Computed values

Within r2SCAN, ScTiCo2 in Fm-3m is found to have a mass per unit volume of 6.10 g cm⁻³, a cohesive energy of the solid of 4.88 eV per atom and a DOS(EF) of 0.36 per eV per atom.